When PdAg2ZnAl4 [Amm2, No. 38] (+1.6% biaxial strain in the (010) plane, other dimensions held) is calculated with DFT-PBEsol (remark: doubtful), the strain energy Es is 5.923 meV/atom.